Simulation summary

Mn₃B in Pnma, orthorhombic / LDA (remark: doubtful) / net magnetic moment 0.15 μB/atom
Al₃Sr₃Si₂SbO₁₄ in P321, trigonal, -1.5% biaxial strain in the (0001) plane / r2SCAN / calculated smallest direct gap 5.013 eV